{"formula": "NbAgNi4", "sg": "F-43m", "xc": "LDA", "energy of formation [eV per atom]": -0.20}